DFT results

ordered LiI0.25Cl0.75 in No. 121 | r²SCANh | net moment: 0.0 μB/atom
B1 CaPo | HSEsol | net moment: 0.0 μB/atom
Ag1 Lu1 S2 in No. 109 | r²SCAN+rVV10 | net moment: 0.0 μB/atom
NaCuSiF6 in P-31c | r2SCAN | net moment: 0.0 μB/atom
B2 Ba1 Se6 Sn1 in No. 148 | r²SCAN+rVV10 | net moment: 0.0 μB/atom
Ba2 Cl2 O2 Pd1 in No. 139 | HSE06 | net moment: 0.0 μB/atom
VCoB8 in P21212 | PBE | net moment: 0.0 μB/atom
elpasolite Cs2NaTlF6 in No. 225 | PBE | net moment: 0.0 μB/atom